Computed values

* Co2PtSi4 (R-3m): r2SCAN meta-GGA heat of formation -0.42 eV atom⁻¹
* Na3CeY2S6 (C2/m): r2SCAN meta-GGA heat of formation -2.12 eV atom⁻¹